DFT results

Formula  Space group  Case  Functional  Average outward displacement of the defect's nearest neighbors [Å]  Largest host-atom relaxation distance [Å]
tetragonal CuFeSe2  P-42m  neutral antisite Fe on the Cu sublattice (Fe_Cu) (10-fold site), periodic cell with 32 atoms  GGA-PBEsol  -0.012  0.082